Relaxed structures from a DFT study of O on N's site next to Ti on Al's site in AlN (P63mc)

They can include metastable forms and reference structures, such as a clean host or a free molecule. Learned potentials proposed many of the starting structures, and made any amorphous part.

A periodic cell (Al149N149OTi, charge +1, net moment 1 μB), relaxed in r2SCAN:
300
Lattice="15.5355 0 0 -7.7677 13.4541 0 0 0 14.9367" pbc="T T T"
Al -0.001 1.791 0
Al 3.106 1.793 -0.001
Al 6.213 1.795 -0.001
Al 9.32 1.795 0
Al 12.427 1.793 -0.001
Al -1.555 4.481 0.003
Al 1.553 4.481 0.003
Al 4.66 4.484 0
Al 7.766 4.485 0
Al 10.872 4.484 0
Al -3.112 7.175 0.003
Al -0.001 7.178 0.015
Al 3.109 7.175 0.003
Al 6.214 7.175 0
Al 9.319 7.175 0
Al -4.665 9.868 -0.001
Al -1.554 9.866 0.01
Al 1.551 9.866 0.01
Al 4.662 9.868 -0.001
Al 7.766 9.867 -0.001
Al -6.217 12.557 0
Al -3.111 12.559 -0.001
Al -0.001 12.56 0
Al 3.108 12.559 -0.001
Al 6.214 12.557 0
N -0.001 1.792 1.9
N 3.105 1.792 1.899
N 6.213 1.794 1.9
N 9.32 1.794 1.9
N 12.427 1.792 1.899
N -1.555 4.481 1.904
N 1.553 4.481 1.904
N 4.66 4.484 1.901
N 7.766 4.485 1.9
N 10.873 4.484 1.901
N -3.111 7.173 1.905
N -0.001 7.179 1.934
N 3.108 7.173 1.905
N 6.213 7.175 1.901
N 9.319 7.175 1.901
N -4.664 9.867 1.899
N -1.55 9.863 1.924
N 1.548 9.863 1.924
N 4.661 9.867 1.899
N 7.766 9.866 1.899
N -6.216 12.556 1.9
N -3.111 12.558 1.899
N -0.001 12.56 1.9
N 3.108 12.558 1.9
N 6.213 12.556 1.9
Al 1.553 0.895 2.487
Al 4.659 0.898 2.486
Al 7.766 0.901 2.488
Al 10.873 0.898 2.486
Al 13.98 0.895 2.487
Al -0.001 3.581 2.486
Al 3.11 3.583 2.486
Al 6.214 3.587 2.488
Al 9.318 3.587 2.488
Al 12.422 3.583 2.486
Al -1.566 6.269 2.481
Al 1.564 6.269 2.481
Al 4.665 6.276 2.489
Al 7.766 6.277 2.488
Al 10.868 6.276 2.489
Al -3.119 8.968 2.483
Al -0.001 8.973 2.511
Al 3.116 8.968 2.483
Al 6.216 8.969 2.486
Al 9.317 8.969 2.486
Al -4.664 11.661 2.487
Al -1.556 11.671 2.483
Al 1.554 11.671 2.483
Al 4.661 11.661 2.488
Al 7.766 11.66 2.488
N 1.553 0.895 4.388
N 4.66 0.899 4.387
N 7.766 0.899 4.39
N 10.873 0.9 4.387
N 13.98 0.895 4.388
N -0.001 3.583 4.389
N 3.11 3.584 4.387
N 6.213 3.588 4.39
N 9.319 3.588 4.39
N 12.423 3.584 4.387
N -1.563 6.267 4.395
N 1.56 6.268 4.395
N 4.66 6.277 4.392
N 7.766 6.277 4.39
N 10.873 6.277 4.392
N -3.121 8.965 4.383
N 3.119 8.965 4.383
N 6.216 8.967 4.387
N 9.317 8.967 4.387
N -4.662 11.659 4.39
N -1.556 11.671 4.383
N 1.553 11.671 4.383
N 4.659 11.659 4.39
N 7.766 11.659 4.389
N -0.001 8.958 4.484
Al -0.001 7.126 4.894
Al -0.001 1.785 4.976
Al 3.106 1.789 4.976
Al 6.212 1.796 4.978
Al 9.32 1.796 4.978
Al 12.426 1.789 4.976
Al -1.561 4.462 4.97
Al 1.558 4.462 4.97
Al 4.662 4.481 4.977
Al 7.766 4.484 4.978
Al 10.871 4.481 4.977
Al -3.118 7.176 4.97
Al 3.116 7.176 4.97
Al 6.216 7.176 4.977
Al 9.316 7.176 4.977
Al -4.676 9.868 4.977
Al -1.599 9.892 4.951
Al 1.596 9.892 4.951
Al 4.673 9.868 4.977
Al 7.766 9.866 4.977
Al -6.217 12.556 4.978
Al -3.115 12.566 4.977
Al -0.001 12.564 4.976
Al 3.113 12.566 4.977
Al 6.215 12.556 4.978
O -0.002 6.98 6.812
N -0.001 1.786 6.877
N 3.102 1.793 6.877
N 6.211 1.796 6.879
N 9.321 1.796 6.879
N 12.43 1.793 6.877
N -1.555 4.465 6.872
N 1.552 4.465 6.872
N 4.655 4.486 6.879
N 7.766 4.486 6.878
N 10.878 4.486 6.879
N -3.085 7.18 6.877
N 3.082 7.18 6.877
N 6.209 7.176 6.879
N 9.323 7.176 6.879
N -4.684 9.867 6.878
N -1.659 9.915 6.854
N 1.656 9.915 6.855
N 4.682 9.867 6.878
N 7.766 9.866 6.877
N -6.218 12.557 6.878
N -3.122 12.573 6.877
N -0.001 12.554 6.879
N 3.119 12.573 6.877
N 6.216 12.557 6.878
Ti -0.001 9.023 7.307
Al 1.552 0.892 7.469
Al 4.655 0.906 7.472
Al 7.766 0.904 7.47
Al 10.878 0.906 7.472
Al 13.981 0.892 7.469
Al -0.001 3.566 7.472
Al 3.113 3.574 7.471
Al 6.214 3.589 7.469
Al 9.318 3.589 7.469
Al 12.419 3.574 7.471
Al -1.607 6.213 7.483
Al 1.604 6.213 7.483
Al 4.664 6.276 7.469
Al 7.766 6.277 7.469
Al 10.869 6.276 7.469
Al -3.158 8.973 7.487
Al 3.156 8.973 7.487
Al 6.225 8.969 7.473
Al 9.308 8.969 7.473
Al -4.669 11.664 7.47
Al -1.576 11.702 7.48
Al 1.573 11.702 7.48
Al 4.667 11.664 7.47
Al 7.766 11.659 7.469
N 1.552 0.898 9.369
N 4.658 0.901 9.37
N 7.766 0.899 9.368
N 10.875 0.901 9.37
N 13.981 0.898 9.369
N -0.001 3.587 9.368
N 3.102 3.591 9.368
N 6.211 3.59 9.368
N 9.321 3.59 9.368
N 12.431 3.591 9.368
N -1.542 6.283 9.351
N 1.539 6.283 9.351
N 4.652 6.281 9.366
N 7.766 6.28 9.368
N 10.881 6.281 9.366
N -3.112 8.971 9.375
N -0.001 8.97 9.381
N 3.109 8.971 9.375
N 6.214 8.969 9.372
N 9.319 8.969 9.371
N -4.662 11.661 9.37
N -1.558 11.667 9.37
N 1.555 11.667 9.37
N 4.66 11.661 9.37
N 7.766 11.66 9.369
Al -0.001 1.79 9.961
Al 3.104 1.794 9.962
Al 6.212 1.796 9.96
Al 9.32 1.796 9.96
Al 12.429 1.794 9.962
Al -1.552 4.48 9.966
Al 1.549 4.48 9.966
Al 4.659 4.485 9.96
Al 7.766 4.486 9.959
Al 10.874 4.485 9.96
Al -3.108 7.18 9.966
Al -0.001 7.188 9.974
Al 3.105 7.18 9.966
Al 6.213 7.176 9.96
Al 9.32 7.176 9.96
Al -4.667 9.87 9.968
Al -1.553 9.874 9.963
Al 1.551 9.874 9.963
Al 4.665 9.87 9.968
Al 7.766 9.867 9.963
Al -6.217 12.557 9.96
Al -3.113 12.562 9.965
Al -0.001 12.561 9.965
Al 3.111 12.562 9.965
Al 6.214 12.557 9.96
N -0.001 1.796 11.859
N 3.105 1.796 11.86
N 6.213 1.795 11.858
N 9.32 1.795 11.858
N 12.428 1.796 11.86
N -1.554 4.489 11.86
N 1.551 4.489 11.86
N 4.658 4.486 11.858
N 7.766 4.485 11.858
N 10.875 4.486 11.858
N -3.103 7.175 11.861
N -0.001 7.173 11.867
N 3.1 7.175 11.861
N 6.211 7.175 11.858
N 9.322 7.175 11.858
N -4.661 9.866 11.864
N -1.555 9.867 11.863
N 1.553 9.867 11.863
N 4.659 9.866 11.864
N 7.766 9.866 11.861
N -6.216 12.558 11.859
N -3.109 12.558 11.862
N -0.001 12.557 11.863
N 3.106 12.558 11.862
N 6.213 12.558 11.859
Al 1.552 0.897 12.449
Al 4.66 0.899 12.449
Al 7.766 0.899 12.449
Al 10.873 0.899 12.449
Al 13.981 0.897 12.449
Al 3.107 3.588 12.45
Al 6.213 3.589 12.448
Al 9.319 3.589 12.448
Al 12.426 3.588 12.45
Al 4.659 6.278 12.45
Al 7.766 6.278 12.448
Al 10.873 6.278 12.45
Al 7.766 11.661 12.449
Al -0.001 3.587 12.452
Al -1.554 6.279 12.462
Al 1.551 6.279 12.462
Al -3.108 8.971 12.454
Al -0.001 8.972 12.453
Al 3.105 8.971 12.454
Al 6.214 8.969 12.45
Al 9.319 8.969 12.45
Al -4.663 11.662 12.451
Al -1.556 11.662 12.454
Al 1.553 11.662 12.454
Al 4.661 11.662 12.451
N 1.552 0.897 14.348
N 4.66 0.898 14.348
N 7.766 0.898 14.348
N 10.873 0.898 14.348
N 13.981 0.897 14.348
N 3.105 3.589 14.349
N 6.213 3.589 14.347
N 9.32 3.589 14.348
N 12.427 3.589 14.349
N 4.658 6.279 14.349
N 7.766 6.279 14.347
N 10.874 6.279 14.349
N 6.213 8.968 14.349
N 9.32 8.968 14.349
N -4.663 11.661 14.349
N 4.66 11.661 14.349
N 7.766 11.66 14.348
N -0.001 3.588 14.351
N -1.552 6.28 14.362
N 1.55 6.28 14.362
N -3.106 8.97 14.357
N -0.001 8.968 14.36
N 3.103 8.97 14.357
N -1.555 11.658 14.356
N 1.552 11.658 14.356

A periodic cell (Al149N149OTi, net moment 2 μB), relaxed in r2SCAN:
300
Lattice="15.5355 0 0 -7.7677 13.4541 0 0 0 14.9367" pbc="T T T"
Al -0.005 1.791 0.003
Al 3.111 1.788 0.002
Al 6.213 1.793 0
Al 9.32 1.794 0
Al 12.427 1.794 0.001
Al 1.554 4.435 0.005
Al -1.554 4.485 0.001
Al 7.769 4.484 0
Al 10.874 4.484 0.001
Al -3.112 7.173 0.003
Al -0.043 7.202 0.005
Al 9.326 7.176 -0.001
Al -4.658 9.868 0.001
Al -1.557 9.873 0.002
Al 7.776 9.871 0
Al -6.212 12.559 0.001
Al -3.106 12.558 0
Al -0.002 12.558 0
Al 3.107 12.56 0
Al 6.217 12.562 -0.001
O 3.389 7.338 1.817
N -0.019 1.76 1.9
N 3.125 1.762 1.9
N 6.214 1.796 1.901
N 9.318 1.793 1.901
N 12.422 1.79 1.902
N 1.545 4.293 1.856
N -1.561 4.481 1.903
N 4.648 4.503 1.9
N 7.765 4.486 1.902
N 10.868 4.482 1.902
N -3.146 7.177 1.9
N 6.251 7.187 1.895
N 9.321 7.179 1.899
N -0.171 7.265 1.856
N 1.563 9.847 1.9
N -4.662 9.87 1.9
N -1.573 9.898 1.9
N 4.689 9.894 1.895
N 7.778 9.873 1.899
N -6.212 12.555 1.9
N -3.107 12.558 1.9
N 0.001 12.556 1.901
N 3.106 12.555 1.902
N 6.216 12.556 1.899
Ti 1.571 6.289 2.32
Al 1.552 0.895 2.488
Al 4.666 0.887 2.495
Al 7.768 0.897 2.491
Al 10.87 0.897 2.491
Al 13.973 0.888 2.494
Al 3.105 3.548 2.494
Al -0.017 3.55 2.497
Al 6.213 3.587 2.491
Al 9.319 3.585 2.491
Al 12.423 3.585 2.491
Al -1.595 6.283 2.497
Al 4.749 6.275 2.498
Al 7.788 6.278 2.494
Al 10.862 6.276 2.494
Al -3.11 8.97 2.488
Al -0.036 8.988 2.494
Al 3.148 9.048 2.498
Al 6.234 8.982 2.491
Al 9.327 8.971 2.49
Al -4.659 11.662 2.49
Al -1.56 11.671 2.495
Al 1.552 11.66 2.491
Al 4.67 11.678 2.494
Al 7.772 11.665 2.49
N 1.552 0.896 4.391
N 4.662 0.895 4.395
N 7.766 0.896 4.391
N 10.871 0.894 4.391
N 13.976 0.892 4.395
N -0.01 3.579 4.397
N 3.108 3.582 4.393
N 6.209 3.592 4.389
N 9.316 3.586 4.391
N 12.422 3.585 4.392
N -1.567 6.275 4.397
N 4.656 6.29 4.372
N 7.765 6.279 4.393
N 10.867 6.277 4.395
N -3.109 8.969 4.391
N -0.005 8.974 4.393
N 3.114 8.961 4.372
N 6.217 8.971 4.39
N 9.321 8.969 4.391
N -4.661 11.661 4.391
N -1.555 11.663 4.395
N 1.554 11.654 4.389
N 4.66 11.658 4.393
N 7.767 11.661 4.391
N 1.557 6.281 4.467
Al -0.003 1.791 4.983
Al 3.105 1.792 4.983
Al 6.212 1.795 4.981
Al 9.319 1.793 4.981
Al 12.425 1.793 4.982
Al -1.556 4.484 4.983
Al 1.546 4.492 4.975
Al 4.651 4.486 4.979
Al 7.765 4.484 4.982
Al 10.872 4.483 4.982
Al -3.112 7.175 4.983
Al 0.002 7.167 4.975
Al 3.092 7.167 4.994
Al 6.216 7.181 4.985
Al 9.32 7.177 4.984
Al -4.66 9.867 4.98
Al -1.556 9.867 4.983
Al 1.549 9.858 4.979
Al 4.665 9.866 4.985
Al 7.771 9.869 4.982
Al -6.214 12.558 4.98
Al -3.108 12.557 4.984
Al -0.001 12.556 4.981
Al 3.105 12.556 4.982
Al 6.214 12.556 4.984
N -0.003 1.79 6.884
N 3.107 1.793 6.883
N 6.214 1.795 6.88
N 9.32 1.793 6.88
N 12.425 1.792 6.881
N -1.556 4.484 6.885
N 1.552 4.475 6.888
N 4.659 4.491 6.88
N 7.766 4.485 6.881
N 10.871 4.484 6.881
N -3.112 7.176 6.884
N -0.01 7.18 6.888
N 3.118 7.182 6.895
N 6.213 7.175 6.882
N 9.318 7.176 6.883
N -4.662 9.867 6.88
N -1.555 9.868 6.883
N 1.557 9.863 6.88
N 4.659 9.866 6.882
N 7.767 9.866 6.881
N -6.215 12.556 6.88
N -3.108 12.557 6.883
N 0.001 12.557 6.88
N 3.106 12.556 6.881
N 6.213 12.555 6.883
Al 1.552 0.896 7.469
Al 4.66 0.897 7.47
Al 7.767 0.897 7.47
Al 10.873 0.897 7.47
Al 13.98 0.896 7.47
Al -0.001 3.586 7.471
Al 3.103 3.588 7.471
Al 6.212 3.589 7.469
Al 9.32 3.587 7.47
Al 12.426 3.587 7.469
Al -1.556 6.28 7.471
Al 1.55 6.277 7.453
Al 4.66 6.281 7.481
Al 7.767 6.278 7.471
Al 10.873 6.278 7.47
Al -3.109 8.969 7.469
Al -0.002 8.967 7.471
Al 3.108 8.969 7.481
Al 6.214 8.97 7.472
Al 9.321 8.97 7.47
Al -4.662 11.66 7.47
Al -1.554 11.661 7.47
Al 1.553 11.658 7.469
Al 4.659 11.661 7.471
Al 7.768 11.661 7.47
N 1.553 0.896 9.368
N 4.661 0.897 9.369
N 7.767 0.897 9.369
N 10.873 0.896 9.37
N 13.98 0.896 9.369
N 0 3.587 9.373
N 3.107 3.589 9.375
N 6.214 3.588 9.368
N 9.319 3.587 9.37
N 12.425 3.586 9.368
N -1.554 6.279 9.373
N 1.554 6.279 9.367
N 4.66 6.28 9.381
N 7.766 6.279 9.371
N 10.873 6.278 9.369
N -3.109 8.97 9.368
N 0.001 8.97 9.375
N 3.108 8.969 9.381
N 6.214 8.97 9.372
N 9.321 8.97 9.37
N -4.661 11.66 9.369
N -1.553 11.661 9.369
N 1.553 11.66 9.368
N 4.66 11.66 9.371
N 7.768 11.66 9.37
Al -0.001 1.793 9.956
Al 3.106 1.793 9.956
Al 6.214 1.794 9.958
Al 9.32 1.794 9.959
Al 12.427 1.794 9.958
Al -1.556 4.484 9.955
Al 1.552 4.489 9.961
Al 4.661 4.483 9.96
Al 7.767 4.484 9.958
Al 10.874 4.484 9.958
Al -3.109 7.176 9.956
Al 0.003 7.173 9.961
Al 3.101 7.173 9.967
Al 6.216 7.177 9.962
Al 9.322 7.176 9.958
Al -4.66 9.867 9.959
Al -1.555 9.867 9.956
Al 1.552 9.868 9.96
Al 4.662 9.868 9.962
Al 7.769 9.868 9.959
Al -6.214 12.558 9.959
Al -3.108 12.557 9.957
Al -0.001 12.557 9.958
Al 3.106 12.558 9.958
Al 6.214 12.558 9.958
N 0 1.791 11.854
N 3.107 1.792 11.854
N 6.214 1.795 11.858
N 9.32 1.794 11.859
N 12.427 1.794 11.857
N -1.558 4.483 11.851
N 1.553 4.491 11.871
N 4.664 4.485 11.859
N 7.768 4.484 11.859
N 10.873 4.484 11.857
N -3.11 7.177 11.854
N 0.005 7.172 11.871
N 3.102 7.173 11.882
N 6.217 7.178 11.862
N 9.322 7.177 11.857
N -4.66 9.867 11.859
N -1.556 9.868 11.854
N 1.555 9.87 11.859
N 4.663 9.868 11.862
N 7.77 9.868 11.859
N -6.213 12.558 11.859
N -3.107 12.557 11.856
N 0 12.558 11.858
N 3.106 12.558 11.859
N 6.215 12.558 11.857
Al 1.553 0.898 12.448
Al 4.66 0.896 12.446
Al 7.767 0.897 12.448
Al 10.874 0.898 12.448
Al 13.981 0.898 12.446
Al -0.007 3.585 12.442
Al 3.11 3.584 12.441
Al 6.216 3.586 12.449
Al 9.322 3.587 12.448
Al 12.427 3.587 12.448
Al -1.56 6.275 12.442
Al 4.668 6.275 12.443
Al 7.773 6.278 12.445
Al 10.875 6.278 12.446
Al -3.107 8.969 12.448
Al -0.002 8.975 12.441
Al 3.107 8.978 12.443
Al 6.219 8.972 12.447
Al 9.324 8.97 12.447
Al -4.66 11.661 12.448
Al -1.555 11.661 12.446
Al 1.553 11.663 12.449
Al 4.662 11.666 12.445
Al 7.769 11.663 12.447
Al 1.549 6.276 12.481
N 1.553 0.899 14.348
N 4.664 0.895 14.344
N 7.767 0.897 14.348
N 10.873 0.897 14.348
N 13.978 0.896 14.344
N -0.013 3.58 14.331
N 3.121 3.578 14.331
N 9.32 3.587 14.348
N 12.425 3.586 14.348
N -1.567 6.272 14.331
N 7.774 6.277 14.344
N 10.872 6.276 14.344
N -3.106 8.969 14.348
N -0.002 8.987 14.331
N 6.22 8.973 14.348
N 9.324 8.97 14.347
N -4.66 11.661 14.347
N -1.554 11.665 14.344
N 4.662 11.667 14.344
N 7.769 11.663 14.347
N 6.215 3.589 14.351
N 1.559 6.282 14.432
N 4.674 6.28 14.351
N 3.114 8.981 14.351
N 1.555 11.661 14.351
Al 4.656 4.481 14.931
Al 3.141 7.195 14.887
Al 6.234 7.181 14.931
Al 1.548 9.865 14.931
Al 4.675 9.881 14.931

A periodic cell (Al149N149OTi, charge -1, net moment 3 μB), relaxed in r2SCAN:
300
Lattice="15.5355 0 0 -7.7677 13.4541 0 0 0 14.9367" pbc="T T T"
Al -0.005 1.796 0.004
Al 3.111 1.798 0.017
Al 6.214 1.794 0.002
Al 9.32 1.795 0.001
Al 12.429 1.795 0.001
Al -1.551 4.484 0
Al 7.765 4.481 0.003
Al 10.874 4.485 0.003
Al -3.111 7.172 0.008
Al -0.032 7.194 0.021
Al 6.21 7.169 0.02
Al 9.316 7.173 0.006
Al -4.661 9.866 0.006
Al -1.555 9.869 0.007
Al 7.767 9.866 0.006
Al -6.214 12.561 0.006
Al -3.107 12.56 0.005
Al -0.002 12.557 0
Al 3.107 12.56 0.001
Al 6.215 12.562 0.001
N 1.501 4.229 1.816
O 3.398 7.489 1.767
N -0.029 1.749 1.899
N 3.129 1.782 1.91
N 6.23 1.776 1.902
N 9.322 1.792 1.902
N 12.422 1.791 1.903
N 4.723 4.433 1.874
N -1.569 4.48 1.9
N 7.781 4.479 1.903
N 10.87 4.483 1.902
N -3.139 7.173 1.904
N -0.12 7.245 1.873
N 6.19 7.156 1.917
N 9.306 7.174 1.905
N -4.665 9.867 1.904
N -1.566 9.891 1.903
N 1.556 9.87 1.898
N 4.696 9.927 1.897
N 7.767 9.863 1.904
N -6.213 12.556 1.904
N -3.107 12.557 1.903
N 0.001 12.555 1.901
N 3.106 12.561 1.904
N 6.219 12.561 1.9
Ti 1.723 6.211 2.266
Al 1.559 0.91 2.485
Al 4.664 0.898 2.494
Al 7.773 0.891 2.493
Al 10.872 0.9 2.493
Al 13.972 0.887 2.496
Al -0.032 3.54 2.495
Al 3.107 3.631 2.496
Al 6.239 3.567 2.493
Al 9.325 3.586 2.493
Al 12.423 3.589 2.492
Al 4.587 6.217 2.506
Al -1.564 6.286 2.495
Al 7.75 6.273 2.494
Al 10.86 6.277 2.494
Al -3.106 8.967 2.489
Al -0.019 8.968 2.496
Al 6.211 8.959 2.49
Al 9.319 8.967 2.492
Al 3.146 9.1 2.506
Al -4.66 11.662 2.491
Al -1.558 11.667 2.495
Al 1.549 11.666 2.492
Al 4.675 11.691 2.497
Al 7.769 11.661 2.49
N 1.552 0.895 4.392
N 4.666 0.892 4.397
N 7.771 0.893 4.395
N 10.873 0.896 4.394
N 13.976 0.893 4.398
N -0.01 3.579 4.397
N 3.115 3.577 4.407
N 6.22 3.583 4.396
N 9.322 3.585 4.395
N 12.424 3.586 4.394
N -1.568 6.278 4.398
N 4.674 6.285 4.408
N 7.77 6.277 4.396
N 10.868 6.277 4.395
N -3.11 8.971 4.393
N -0.007 8.982 4.397
N 3.116 8.972 4.378
N 6.216 8.973 4.393
N 9.32 8.969 4.393
N -4.661 11.66 4.393
N -1.554 11.664 4.396
N 1.556 11.658 4.392
N 4.661 11.664 4.398
N 7.767 11.661 4.392
N 1.543 6.293 4.494
Al 0.001 1.795 4.982
Al 3.108 1.795 4.977
Al 6.215 1.792 4.982
Al 9.321 1.794 4.983
Al 12.427 1.795 4.982
Al -1.551 4.488 4.98
Al 1.557 4.507 4.956
Al 4.656 4.486 4.98
Al 7.767 4.484 4.982
Al 10.874 4.485 4.982
Al -3.11 7.175 4.98
Al 0.005 7.172 4.969
Al 3.09 7.156 4.975
Al 6.216 7.177 4.981
Al 9.319 7.175 4.981
Al -4.661 9.867 4.979
Al -1.556 9.868 4.982
Al 1.55 9.857 4.981
Al 4.667 9.867 4.986
Al 7.768 9.868 4.979
Al -6.214 12.56 4.977
Al -3.108 12.558 4.982
Al 0 12.554 4.982
Al 3.106 12.557 4.983
Al 6.216 12.558 4.986
N -0.002 1.789 6.883
N 3.108 1.787 6.883
N 6.216 1.792 6.883
N 9.321 1.793 6.883
N 12.426 1.793 6.882
N -1.557 4.485 6.884
N 1.552 4.472 6.884
N 4.664 4.485 6.885
N 7.77 4.485 6.883
N 10.873 4.485 6.882
N -3.115 7.177 6.883
N -0.018 7.185 6.89
N 3.121 7.187 6.892
N 6.221 7.18 6.886
N 9.32 7.177 6.883
N -4.663 9.867 6.881
N -1.558 9.87 6.884
N 1.556 9.866 6.882
N 4.662 9.869 6.884
N 7.768 9.868 6.881
N -6.215 12.555 6.879
N -3.108 12.555 6.883
N 0.001 12.556 6.882
N 3.106 12.558 6.883
N 6.214 12.556 6.885
Al 1.551 6.279 7.43
Al 1.554 0.896 7.466
Al 4.66 0.896 7.467
Al 7.768 0.896 7.47
Al 10.874 0.897 7.471
Al 13.981 0.897 7.469
Al 0.002 3.588 7.464
Al 3.103 3.587 7.461
Al 6.214 3.588 7.467
Al 9.321 3.588 7.47
Al 12.428 3.589 7.468
Al -1.556 6.282 7.467
Al 4.662 6.282 7.467
Al 7.768 6.279 7.47
Al 10.873 6.279 7.47
Al -3.109 8.97 7.469
Al -0.004 8.968 7.468
Al 3.109 8.967 7.475
Al 6.216 8.97 7.471
Al 9.321 8.97 7.47
Al -4.662 11.66 7.469
Al -1.555 11.66 7.47
Al 1.553 11.658 7.469
Al 4.66 11.661 7.471
Al 7.769 11.66 7.47
N 1.553 0.894 9.365
N 4.662 0.895 9.367
N 7.769 0.896 9.37
N 10.874 0.897 9.37
N 13.979 0.896 9.368
N -0.003 3.586 9.368
N 3.108 3.586 9.367
N 6.217 3.586 9.367
N 9.321 3.587 9.37
N 12.424 3.586 9.367
N -1.558 6.28 9.37
N 1.552 6.28 9.353
N 4.662 6.28 9.372
N 7.768 6.279 9.37
N 10.872 6.279 9.37
N -3.11 8.971 9.369
N -0.002 8.973 9.371
N 3.107 8.972 9.377
N 6.215 8.972 9.371
N 9.32 8.97 9.371
N -4.662 11.66 9.37
N -1.554 11.661 9.37
N 1.553 11.662 9.368
N 4.66 11.661 9.371
N 7.768 11.66 9.371
Al 1.553 4.491 9.948
Al 4.661 4.484 9.95
Al 0 1.793 9.952
Al 3.106 1.793 9.951
Al 6.213 1.793 9.956
Al 9.32 1.794 9.959
Al 12.428 1.795 9.958
Al -1.557 4.485 9.951
Al 7.767 4.485 9.958
Al 10.874 4.485 9.959
Al -3.109 7.176 9.958
Al 0.003 7.173 9.951
Al 3.1 7.171 9.954
Al 6.214 7.176 9.957
Al 9.32 7.176 9.961
Al -4.662 9.867 9.961
Al -1.556 9.866 9.957
Al 1.551 9.868 9.956
Al 4.662 9.867 9.959
Al 7.767 9.867 9.962
Al -6.214 12.558 9.961
Al -3.108 12.558 9.959
Al -0.001 12.557 9.959
Al 3.106 12.558 9.958
Al 6.215 12.558 9.958
N 0 1.788 11.848
N 3.107 1.788 11.847
N -1.561 4.485 11.845
N 4.665 4.484 11.846
N 6.214 1.791 11.854
N 9.32 1.794 11.858
N 12.427 1.794 11.856
N 1.552 4.489 11.856
N 7.769 4.486 11.856
N 10.873 4.485 11.858
N -3.112 7.178 11.856
N 0.001 7.174 11.858
N 3.1 7.173 11.866
N 6.215 7.177 11.855
N 9.319 7.176 11.86
N -4.663 9.867 11.861
N -1.558 9.868 11.855
N 1.551 9.871 11.852
N 4.664 9.869 11.857
N 7.767 9.866 11.862
N -6.215 12.557 11.86
N -3.109 12.557 11.858
N -0.001 12.557 11.858
N 3.106 12.559 11.857
N 6.215 12.557 11.857
Al 4.658 0.898 12.449
Al 7.766 0.897 12.448
Al 10.874 0.898 12.449
Al 13.982 0.899 12.446
Al -0.008 3.585 12.432
Al 3.111 3.584 12.432
Al 6.215 3.586 12.444
Al 9.32 3.589 12.449
Al 12.428 3.589 12.448
Al -1.557 6.276 12.444
Al 4.664 6.274 12.439
Al -0.003 8.971 12.443
Al 3.105 8.976 12.436
Al -1.556 11.66 12.449
Al 1.552 11.662 12.448
Al 4.661 11.663 12.446
Al 1.554 0.9 12.45
Al 1.546 6.276 12.47
Al 7.765 6.278 12.451
Al 10.873 6.279 12.45
Al -3.108 8.969 12.451
Al 6.214 8.967 12.453
Al 9.321 8.969 12.452
Al -4.661 11.661 12.451
Al 7.768 11.661 12.451
N 4.663 0.895 14.346
N 7.769 0.896 14.346
N 10.873 0.898 14.348
N 13.977 0.895 14.342
N -0.021 3.576 14.312
N 3.124 3.573 14.314
N 6.221 3.583 14.335
N 9.321 3.587 14.347
N 12.423 3.587 14.346
N -1.566 6.274 14.334
N 4.669 6.276 14.336
N 10.868 6.278 14.348
N -0.003 8.983 14.333
N 3.109 8.984 14.33
N -1.555 11.663 14.346
N 1.554 11.663 14.348
N 4.661 11.668 14.342
N 1.554 0.9 14.35
N 1.545 6.281 14.401
N 7.764 6.277 14.351
N -3.108 8.969 14.351
N 6.213 8.967 14.354
N 9.32 8.969 14.351
N -4.661 11.66 14.35
N 7.767 11.66 14.351
Al 1.557 4.432 14.925
Al 4.657 4.477 14.935
Al 3.133 7.188 14.895
Al 1.55 9.864 14.93
Al 4.665 9.878 14.935
